Computed values

[revPBE] In₂AlPAs₂(112̄0) slab (P3m1, #156), t_film = 4.2 Å: EA = 3.46 eV
[DFT-LDA] AlSb (aluminum antimonide), neutral vacancy on the Sb sublattice, 32-site supercell (remark: doubtful): total spin magnetic moment of the cell = 0.315 Bohr magnetons, highest spin moment of any atom = 0.052 Bohr magnetons
[DFT (PBE)] CoNiAl2 (Cmcm), (001) surface, 6.1 Å film: mean nearest-neighbor separation = 2.450 Å, film thickness t from the outermost nuclear positions = 4.283 Å, closest atom–atom distance = 2.401 Å
[HSE06 hybrid DFT] Zn₂SeS (Pmn2₁, #31): calculated min. direct gap = 2.828 eV
[WC] BaPd₂As₂ (P4/mmm, #123): density of states within about 0.4 eV of the Fermi energy = 0.546 states/eV per atom
[r2SCAN meta-GGA] C54 TiSi2 (Fddd), Sb substituting for Si, under +2.4% of biaxial strain in the (001) plane, 4.17% Sb: density of states within about 0.4 eV of the Fermi energy = 0.324 states/eV per atom
[DFT (PBEsol)] PtPdTe4 (P-3m1), Br substituting for Te (next to 3 Pt), 1 in 16: density of states within about 0.4 eV of the Fermi energy = 0.460 states/eV per atom
[DFT-LDA] CuI (P4/nmm), sheet, 5 layers: average electron effective mass = 0.21 mₑ
[DFT (PBE)] Ti₂InC MAX phase, neutral vacancy on the C sublattice, 32-site supercell: density of states within about 0.4 eV of the Fermi energy = 0.468 states/eV per atom
[DFT-LDA] Y₂Sc₃AlN₆ (P3m1, #156), neutral Y on the Sc site (site 3 of 3), 36-site supercell: average outward displacement of the defect's nearest neighbors = 0.078 Å, largest host-atom relaxation distance = 0.095 Å
[PBE+D3] MgCdSe₂(110) slab (I4̄2d, #122), t_film = 8.5 Å: EA = 3.94 eV
[RPBE] rh-indium oxide(101̄1) slab, t_film = 9.2 Å: surface energy per unit area = 1.21 J m⁻²